Simulation summary

[PBEsol on HSE06 geometries] wurtzite gallium(III) nitride (P6_3mc), Fe_Ga-Li_i associate, charge +1, spin 5/2, about Cs symmetry, nucleus: Ga with 4 N at 1.94 to 1.95 Å, 3.19 Å from the atom with the most spin: quadrupole coupling eQVzz/h of ⁶⁹Ga = -1.28 MHz, net spin on the atom (in its Voronoi cell) = 0.014 electrons